DFT results

| Compound | Case | Functional | Remark | Result |
|---|---|---|---|---|
| polar orthorhombic (Pca21) ZrO2 with Si on 6.25% of the cation sites | (001)-oriented film at -1% biaxial strain, single Zr30Si2O64 special quasirandom structure, lowest unconstrained polarization-switching path found for 32 formula units | PBEsol | not checked against measurements; the path passes a structure below both polar states | switching barrier E_b 1.3 meV per formula unit |
| polar orthorhombic (Pca21) ZrO2 with Y on 3.12% of the cation sites and F on 1.56% of the anion sites | stress-free, one quasi-random Zr31YO63F cell, uniform polarization reversal with the polar and spacer layers swapping roles | LDA | not checked against measurements | switching barrier E_b 46.1 meV per formula unit; relative energy of the reversed state (initial state = 0, dopants not redistributed) 16.9 meV per formula unit; ferroelectric polarization P_s along c, half of the total reversal 2P_s 54.9 μC/cm² |
| wurtzite-type AlN with zinc substituted on 8.33% and tantalum on 4.17% of the cation sites | σ = 0, Al42Zn4Ta2N48 SQS (one configuration), homogeneous P reversal, wurtzite → h-BN-like → inverted wurtzite | PBEsol | not checked against measurements | switching barrier E_b 179.8 meV per formula unit; relative energy of the reversed state (initial state = 0, dopants not redistributed) 1.7 meV per formula unit; ferroelectric polarization P_s along c, half of the total reversal 2P_s 131.3 μC/cm² |
| Y,Si-codoped polar orthorhombic (Pca2_1) HfO2 with Y on 12.5% and Si on 6.25% of the cation sites and compensating vacancies on 3.12% of the O sites | fully relaxed, one Hf26Y4Si2O62 SQS, uniform shift-across (SA) switching path through Pbcm, O passing through the cation planes | r²SCAN | not checked against measurements; the polar phase is strongly distorted | switching barrier E_b 204.6 meV per formula unit; relative energy of the reversed state (initial state = 0, dopants not redistributed) 33.2 meV per formula unit; ferroelectric polarization P_s along c, half of the total reversal 2P_s 77.8 μC/cm² |